DFT-PBEsol predicts that C54 TiSi2 with Ti substituted on Si sites at the (113) twin boundary (one antisite atom per 0.72 nm², with a the shortest axis and c the longest) (remark: not checked against measurements; the fracture surfaces are metastable) has a Rice-Wang Δ(2γ_int) per antisite atom, negative if embrittling, with the antisite atom at its most stable site on either fracture surface of -0.18 eV.

DFT-PBEsol predicts that Cu occupying Al sites at the (211) twin boundary of θ-CuAl2 (one antisite atom per 0.74 nm²) (remark: not checked against measurements) has a Rice-Wang Δ(2γ_int) per antisite atom, negative if embrittling, with the antisite atom at its most stable site on either fracture surface of -0.03 eV.

DFT-PBEsol predicts that Ru-for-Al substitution at the CSL interface of RuAl(110) and TiN(111) (N-terminated) (one antisite atom per 1.64 nm², matched at 13:21 surface cells, rotated by 11.3°, TiN strained by 1.7% and -1.2%) (remark: the same calculation in r2SCAN missed its lab check; an idealized interface, with no sites tried inside the TiN) has a Rice–Wang ΔW_sep per antisite atom, antisite on the RuAl fracture surface (negative = embrittling) of 0.10 eV.

DFT-PBEsol predicts that Al-for-Ni substitution at the Σ5 (210)[001] symmetric tilt grain boundary in NiAl of CsCl type (one antisite atom per 0.73 nm²) (remark: not checked against measurements) has a Rice-Wang Δ(2γ_int) per antisite atom, negative if embrittling, with the antisite atom at its most stable site on either fracture surface of -1.12 eV.